First-principles data

Crystal & System & Method & Remark & Result \\
\hline
N dangling bond (backed by two Si and one Ga) near the interface of Si₃N₄ on the polar faces of Al₀.₂₅Ga₀.₇₅N & 1.5 Å into the amorphous Si3N4 from interface 1, the metal face, (0001), of Al0.25Ga0.75N against Si3N4, total charge 0, reaction: N• + H2 → N-H + H & HISS + transition-state theory with a kT/h prefactor & one path at one site in one model; the bonds that change differ from those named; the released atom ends up bonded, not free; more than one step, with one saddle converged; not checked against measurements & log10(k_rev/s⁻¹) with zero-point energy correction at 125 °C -19.8; log10(k_rev/s⁻¹) with zero-point energy correction at 400 °C -6.2 \\
interstitial O in amorphous InGaZnO4 & Fermi level at the conduction band minimum, against ½O2 & HSE06 (relaxed in HSE06) & a learned potential made the glass; not checked against measurements, and a related check on crystals missed & standard deviation of the defect formation energy across sites (q = 0) 0.20 eV; standard deviation of the defect formation energy across sites (q = -1) 0.29 eV; standard deviation of the defect formation energy across sites (q = -2) 0.31 eV \\